When Pr₂GaIrO₆ (P2₁/c, monoclinic) is calculated with DFT (r2SCAN) (remark: 4f moments left out), the net magnetic moment is 0.00 μB per atom.
When Na₃Ta₃W₈N₁₆ (R3̄m, rhombohedral) is calculated with r2SCAN+rVV10, the net magnetic moment is 0.00 μB per atom.
We ran r2SCAN+rVV10 on Sn₃Ta₂NbS₆ (P6₃, hexagonal) and found that its net magnetic moment is 0.00 μB per atom.
When NaZr8Al2Bi4N4 (Pm) is calculated with DFT (r2SCAN), the net magnetic moment is 0.00 μB per atom.
We ran DFT (r2SCAN) on SrLa4Al6O16 (Pm) and found that its net magnetic moment is 0.00 μB per atom.
When AgCd₂AlO₄ (I4̄, tetragonal) is calculated with DFT (r2SCAN), the net magnetic moment is 0.00 μB per atom.
When TiTaNbMo₂Tc₂ (Cmmm, orthorhombic) is calculated with DFT (r2SCAN), the net magnetic moment is 0.00 μB per atom.
We ran DFT (r2SCAN) on ScHfOs₂ (Fm3̄m, cubic) and found that its net magnetic moment is 0.00 μB per atom.
We ran DFT (r2SCAN) on WBe₃ (P3̄m1, trigonal) and found that its net magnetic moment is 0.00 μB per atom.
When CsScZr₃N₅ (R3m, rhombohedral) is calculated with r2SCAN+rVV10, the net magnetic moment is 0.00 μB per atom.
We ran r2SCAN+U+rVV10 on Cs₂Y₂Ti₃O₁₀ (P1̄, triclinic) and found that its net magnetic moment is 0.00 μB per atom.
We ran DFT (r2SCAN) on NaLiRh₅CuAu₄In₂₀ (Cm, monoclinic) and found that its net magnetic moment is 0.00 μB per atom.